With DFT (r2SCAN), we obtain for Sn$_8$InTlZn$_6$Ba$_4$ (space group I-42m) a mean atomic volume of 27.1 Å3/atom.
With SevenNet-0 (machine-learned potential), we obtain for CoTaVSi$_2$ (space group I-4m2) a mean atomic volume of 14.5 Å3/atom.